Within PET-OMat-S (machine-learned potential), ordered PbS0.5Se0.5 (R-3m) is found to have an elastic stiffness c44 of 38.14 GPa, a Poisson's ratio ν_H in the Hill approximation of 0.284, a longitudinal sound speed in the polycrystalline material of 3.245 km/s, a polycrystalline transverse sound velocity of 1.783 km/s and a Debye characteristic temperature from elastic data of 193.7 K.